crystal; symmetry; case; functional; density of states N(E) averaged over approximately E_F ± 0.4 eV [states/eV per atom]
PdPtSi; #119; substitutional Ni on the Pt site, 1-in-8 doping, with +3% equibiaxial strain parallel to (001); DFT (PBEsol); 0.375